Calculated properties

When gold replacing germanium in rutile GeO₂ in P4₂/mnm, No. 136 (charge 0, spin 1/2, about C2h symmetry, nucleus: Au with 6 O at 1.96 to 2.10 Å, part of the defect and with the most spin) is calculated with DFT-HSE06, the atomic spin population (Voronoi partitioning) is 0.440 electrons, the l = 0 projected spin population in the atom's PAW sphere is -0.008 electrons, the local p-channel spin population (PAW-sphere projection) is -0.012 electrons and the d contribution to the site's PAW-sphere spin magnetisation is 0.447 electrons.
When Hf on Si's site next to Hf on Si's site in beta-Si3N4 in P63/m (charge -1, spin 1/2, about C1 symmetry, nucleus: Si with 4 N at 1.67 to 1.76 Å, 2.99 Å from the atom with the most spin) is calculated with DD-PBE0 on HSE06 geometries, the atomic spin population (Voronoi partitioning) is 0.007 electrons.
When Mg on Hf's site next to Ta on Hf's site in HfO2 in Pca21 (charge 0, spin 1/2, about C1 symmetry, nucleus: Hf with 7 O at 2.01 to 2.24 Å, 2.24 Å from the atom with the most spin) is calculated with DD-PBE0 on HSE06 geometries (remark: this charge is never the stable one; the electron may be partly the host's own), the atomic spin population (Voronoi partitioning) is -0.012 electrons.
We ran DD-PBE0 on HSE06 geometries on Fe on Al's site in wurtzite AlN in P63mc (charge 0, spin 5/2, about C3v symmetry, nucleus: Fe with 4 N at 1.95 to 1.97 Å, part of the defect and with the most spin) and found that its atomic spin population (Voronoi partitioning) is 4.109 electrons.
We ran DD-PBE0 on HSE06 geometries on mercury at a substitutional site in Ge (at the measured lattice, charge -1, spin 1/2, about Cs symmetry, nucleus: Ge with 4 Ge at 2.44 to 2.46 Å, 6.23 Å from the atom with the most spin, mean of 2 alike) (remark: probably depends on the cell's size; sensitive to the k-mesh) and found that its atomic spin population (Voronoi partitioning) is 0.028 electrons.
We ran PBEsol on HSE06 geometries on sulfur replacing oxygen in HfZrO₄ in Pc, No. 7 (polar orthorhombic phase, Hf and Zr in alternate (001) planes, charge -1, spin 1/2, on the O site with 1 Hf and 2 Zr at a mean 2.11 Å, about C1 symmetry, nucleus: Zr with 7 O at 2.01 to 2.34 Å, 3.83 Å from the atom with the most spin) and found that its atomic spin population (Voronoi partitioning) is 0.037 electrons.
When gold at a substitutional site paired with antimony at a substitutional site in Si (charge -1, spin 1/2, about Cs symmetry, nucleus: Si with 4 Si at 2.34 to 2.36 Å, 5.82 Å from the atom with the most spin, mean of 2 alike) is calculated with r²SCAN on HSE06 geometries, the atomic spin population (Voronoi partitioning) is 0.015 electrons.
We ran r²SCAN on HSE06 geometries on Se on C's site in C in Fd-3m (charge +1, spin 1/2, about Cs symmetry, nucleus: C with 3 C at 1.49 to 1.54 Å and 1 Se at 1.80 Å, 1.8 Å from the atom with the most spin, mean of 2 alike) and found that its atomic spin population (Voronoi partitioning) is 0.136 electrons.
We ran DFT-HSE06 on vanadium (V, which isn't a vacancy) on Si's site next to interstitial C in 4H-SiC in P63mc (4H polytype, charge 0, spin 1/2, on the quasi-cubic site of Si, about Cs symmetry, nucleus: Si with 4 C at 1.84 to 1.90 Å, 3.13 Å from the atom with the most spin, mean of 2 alike) and found that its atomic spin population (Voronoi partitioning) is 0.003 electrons, its l = 0 projected spin population in the atom's PAW sphere is 0.002 electrons and its local p-channel spin population (PAW-sphere projection) is 0.002 electrons.
When Hf on Al's site next to La on Al's site in α-Al2O3 in R-3c (charge +2, spin 1/2, about C1 symmetry, nucleus: La with 11 O at 2.13 to 3.06 Å, part of the defect, 4.13 Å from the atom with the most spin) is calculated with r²SCAN on HSE06 geometries, the atomic spin population (Voronoi partitioning) is 0.035 electrons.
When Nb on Ga's site in zinc-blende GaP in F-43m (charge +1, spin 1/2, about D2d symmetry, nucleus: Ga with 4 P at 2.36 Å, 7.72 Å from the atom with the most spin, mean of 8 alike) is calculated with r²SCAN on HSE06 geometries, the atomic spin population (Voronoi partitioning) is 0.001 electrons.
When calcium replacing tin in rutile SnO₂ (charge -1, spin 1/2, about Cs symmetry, nucleus: Sn with 6 O at 1.99 to 2.12 Å, 2.12 Å from the atom with the most spin) is calculated with DFT-HSE06, the atomic spin population (Voronoi partitioning) is -0.006 electrons, the l = 0 projected spin population in the atom's PAW sphere is -0.003 electrons, the local p-channel spin population (PAW-sphere projection) is -0.007 electrons, the d contribution to the site's PAW-sphere spin magnetisation is -0.003 electrons and the f-projected spin magnetization within the atom's PAW sphere is 0.001 electrons.
We ran r²SCAN on HSE06 geometries on iron replacing gallium paired with magnesium replacing gallium in monoclinic Ga₂O₃ (charge +1, spin 3/2, on the Ga site with 6 O at a mean 2.00 Å and the Ga site with 6 O at a mean 2.00 Å, about C1 symmetry, nucleus: Fe with 6 O at 1.75 to 1.98 Å, part of the defect and with the most spin) (remark: the ground state is unsure) and found that its atomic spin population (Voronoi partitioning) is 2.487 electrons.
We ran DD-PBE0 on HSE06 geometries on fluorine replacing oxygen paired with an interstitial fluorine atom in monoclinic ZrO₂ in P2₁/c, No. 14 (charge -1, spin 1/2, on the O site with 3 Zr at a mean 2.09 Å, about C1 symmetry, nucleus: Zr with 6 O at 2.13 to 2.30 Å and 2 F at 2.31 to 2.52 Å, with the most spin) and found that its atomic spin population (Voronoi partitioning) is 0.503 electrons.
When nitrogen replacing phosphorus paired with a missing indium atom in InP (charge -2, spin 1/2, about Cs symmetry, nucleus: In with 4 P at 2.55 to 2.58 Å, 2.56 Å from the atom with the most spin, mean of 2 alike) is calculated with DD-PBE0 on HSE06 geometries, the atomic spin population (Voronoi partitioning) is 0.006 electrons.
We ran r²SCAN on HSE06 geometries on cobalt replacing silicon in zinc blende SiGe in F4̄3m, No. 216 (an ordered alloy, charge -2, spin 3/2, about Td symmetry, nucleus: Si with 4 Ge at 2.39 to 2.41 Å, 3.92 Å from the atom with the most spin, mean of 12 alike) and found that its atomic spin population (Voronoi partitioning) is 0.021 electrons.
When fluorine replacing oxygen paired with a missing silicon atom in tetragonal ZrSiO₄ in I4₁/amd, No. 141 (charge 0, spin 1/2, about Cs symmetry, nucleus: Si with 4 O at 1.62 to 1.63 Å, 3.38 Å from the atom with the most spin) is calculated with PBEsol on HSE06 geometries, the atomic spin population (Voronoi partitioning) is 0.000 electrons.
We ran r²SCAN on HSE06 geometries on germanium replacing yttrium paired with an oxygen interstitial in C-type Y₂O₃ (charge 0, spin 1/2, on the Y site with 6 O at a mean 2.28 Å, about C1 symmetry, nucleus: Y with 7 O at 2.17 to 3.03 Å, 2.17 Å from the atom with the most spin) (remark: this charge is never the stable one) and found that its atomic spin population (Voronoi partitioning) is -0.010 electrons.
We ran r²SCAN on HSE06 geometries on Ir on Ga's site in zinc-blende GaAs in F-43m (charge 0, spin 1, about Cs symmetry, nucleus: Ga with 4 As at 2.45 Å, 4.05 Å from the atom with the most spin, mean of 2 alike) (remark: the ground state is unsure) and found that its atomic spin population (Voronoi partitioning) is 0.030 electrons.
We ran DD-PBE0 on HSE06 geometries on Ru on Ti's site in rutile TiO2 in P42/mnm (charge +1, spin 3/2, about D2h symmetry, nucleus: Ti with 6 O at 1.90 to 2.00 Å, 3.01 Å from the atom with the most spin, mean of 2 alike) and found that its atomic spin population (Voronoi partitioning) is 0.004 electrons.
We ran r²SCAN on HSE06 geometries on magnesium replacing gallium paired with manganese replacing gallium in GaN (charge -1, spin 2, about Cs symmetry, nucleus: Mn with 4 N at 1.89 to 2.02 Å, part of the defect and with the most spin) and found that its atomic spin population (Voronoi partitioning) is 3.708 electrons.
When molybdenum replacing indium paired with an oxygen interstitial in cubic In₂O₃ (charge 0, spin 1/2, on the In site with 6 O at a mean 2.19 Å, about C1 symmetry, nucleus: Mo with 7 O at 1.80 to 2.38 Å, part of the defect and with the most spin) is calculated with PBEsol on HSE06 geometries, the atomic spin population (Voronoi partitioning) is 0.587 electrons.